First-principles data

According to r2SCAN, Ta4Fe6O19 (P-31m) has a formation energy of -2.2 eV/atom.

At the r2SCAN level, CrVB2 (Amm2) shows a magnetic moment of 0.0 μB/atom.

According to r2SCAN, FeMnHoCP (C2/m) (remark: 4f moments left out) has a largest atomic moment of 2.31 μB, a magnetisation of 0.00 T, a size of the spin polarisation at Fermi level of 0.00 % and a lead of parallel spins over the best other order of -15 meV per magnetic atom.

According to the RPA on a reaction (on r2SCAN's orbitals), Sc2SbAs (P63/mmc) (reaction: uptake_H2) has an energy given off on taking up H2 by the RPA of 0.02 eV per molecule.

At the r2SCAN level, CoInSn2 (Cm) shows a magnetic moment of 0.0 μB/atom.

According to r2SCAN, Na2Mg6C7O21 (P-3c1) (species: CO2, start: crystal) has a mass that the first step gives off as CO2 of 36 %.

According to r2SCAN+D4, TiSb2 (I4/mcm) has a shear modulus of 57 GPa and a Young's modulus of 144 GPa.

At the PET-OMat, harmonic, on a structure that the potential relaxed and DFT didn't level, MnYBO5 (C2/c) shows a lowest optical phonon at Γ (negative if imaginary) by a learned potential of -40 cm⁻¹, a highest phonon at Γ without the LO shift by a learned potential of 922 cm⁻¹, a lowest phonon among the waves that double the cell (negative if imaginary) by a learned potential of -42 cm⁻¹, a most imaginary phonon (negative, or 0 if there is none) by a learned potential of -45 cm⁻¹ and a top of the phonon spectrum by a learned potential of 949 cm⁻¹.